Calculated properties

orthorhombic Sr₄MgZn₃ in Pmm2, La_Sr defect (next to 2 Mg and 5 Zn), substituted fraction x = 1/16 by r²SCAN => lattice constant a 4.670 Å, lattice constant b 4.716 Å, lattice constant c 12.00 Å, mean distance from the doped site to its 7 nearest neighbours 3.374 Å, change in volume per atom -0.944 %